Computed values

When the aqueous oxidation of the Si-Si bond of Si(SiH3)F2-SiH3 (a cluster model of silicon) by HO2⁻ (4 further explicit waters, etchant at 1 mol/L, multistep oxidation) is calculated with PBE0-D3(BJ)/SMD//B3LYP-D4 (remark: this method missed its lab check), the free energy of the pre-reaction complex with respect to the isolated reactants at 25 °C is 22.6 kJ/mol, the free energy of the adduct intermediate relative to the isolated reactants at 25 °C is -40.5 kJ/mol, the ΔG(25 °C) for separated reactants → TS2 (Si–Si and O–O cleavage with Si–O formation and H transfer) is -21.3 kJ/mol and the Gibbs free energy of the product complex relative to the separated reactants at 25 °C is -562.0 kJ/mol.